[r2SCAN+rVV10] lanthanum dibromide (LaBr₂) (space group I4/mmm), (001) facet: surface energy σ = 0.15 J m-2
[Boltzmann equation in the hybrid HSE06] ZnCoSe2 (space group P-4m2), temperature: 300: mean ratio of phonon linewidth to phonon frequency at 300 K from the Boltzmann equation with HSE06 force constants = 0.66 %, proportion of lattice thermal conductivity due to interband phonon tunnelling at 300 K (Boltzmann transport, HSE06) = 0.23 %
[r2SCAN+rVV10] CuNOF₄ (space group P2₁/m): enthalpy of formation = -1.22 eV/atom
[DFT-r2SCAN] ordered Mg₀.₅Zn₀.₅Hf₀.₅Ti₀.₅Al₂ (space group Pmm2): net magnetization = 0.00 μB/atom
[DFT-r2SCAN] wurtzite gallium(III) arsenide: mass per unit volume = 5.27 g cm⁻³, energy relative to competing phases = 11 meV/atom, E_coh = 3.29 eV/atom; vs observed: GaAs (F-43m): cohesive energy 3.35 eV per atom (Born-Haber cycle); GaAs (cubic, F-43m): density 5.31 g/cm³ (298 K)
[DFT-HSE06] Li₂MoSiN₄ (space group I4̄): theoretical band gap = 3.13 eV
[DFT-HSE06] SrMn₃O₄ (space group P2/m): theoretical band gap = 2.16 eV
[DFT-HSE06] GaAl3As4 (space group Pmn21): theoretical lowest direct bandgap = 2.19 eV, theoretical E_gap with SO coupling = 1.92 eV; vs observed: Ga0.25Al0.75As (alloy, F-43m): smallest direct gap 2.42 eV (300 K, Schottky barrier photoresponse), band gap 2.0 eV (300 K, indirect, Schottky barrier photoresponse)